First-principles data

Compound  Space group  Case  Method  Remark  Result  experiment
orthorhombic CuTeBr  Fddd  -  rSCAN  -  calculated energy gap 0.98 eV  CuTeBr (I41/amd): optical gap = 1.4 eV (single crystal, 298 K, spectral reflectance)
trigonal Ta2NbN3  P3  -  DFT (PBEsol)  -  a-axis lattice constant 5.185 angstrom; c lattice constant 5.784 angstrom  -
tetragonal TaSiAs(1 0 0) surface  P4/nmm  d_slab = 5.3 Å  DFT (PBE)  -  N(E) within ~0.2 eV of EF 0.855 states/eV per atom  -
orthorhombic Nb2WCN2  Amm2  neutral Nb monovacancy (VNb) (next to 2 C and 4 N), 30-atom supercell, elemental reference states  DFT (r2SCAN)  doubtful: it includes the strain energy of another functional's geometry  ΔEf 4.04 eV  -
cubic BaTaO3  Pm-3m  -  PBEsol+SOC  -  N(E) within ~0.4 eV of EF 0.231 states/eV per atom  -
Be2Si2As3P  Pm  Sb substituting for Si (next to 2 As and 2 P), 1 in 8  rSCAN  doubtful: it includes the strain energy of another functional's geometry  substitutional energy 1.38 eV  -
orthorhombic AlIn5As4Sb2  C222  -  DFT (PBEsol)  -  ΔH_mix relative to In3As2Sb (I-4m2) and Al3As2Sb (I-4m2) -0.932 meV atom⁻¹  -
w-BN  P63mc  neutral H interstitial, 36-atom cell, N-rich  SevenNet-l3i5 (machine-learned potential)  -  ΔEf 1.94 eV  -